DFT results

| Compound | Symmetry | Functional | Average Lu-site bond length (20 nearest neighbors) [Å] |
|---|---|---|---|
| Lu2Ru3Fe3Si4 | P2/m | DFT (PBEsol) | 3.184 |